Computed values

LaRhIn5 (P4/mmm) (r2SCAN structure) was studied in HSE06 hybrid DFT, where its areal ballistic conductance for transport normal to the (001) plane equals 0.323 ×10¹⁵ S/m², its areal ballistic conductance for transport normal to the (100) plane equals 0.403 ×10¹⁵ S/m², its areal ballistic conductance for transport normal to the (110) plane equals 0.435 ×10¹⁵ S/m², its areal ballistic conductance for transport normal to the (101) plane equals 0.394 ×10¹⁵ S/m² and its areal ballistic conductance for transport normal to the (111) plane equals 0.415 ×10¹⁵ S/m².

gaseous Mo(iPrCp)2⁺ (quartet, cation of: bis(isopropylcyclopentadienyl)molybdenum) was studied in ωB97M-V//ωB97X-D3(BJ), where its electronic energy of the S = 1/2 state relative to the S = 3/2 state equals 0.25 eV.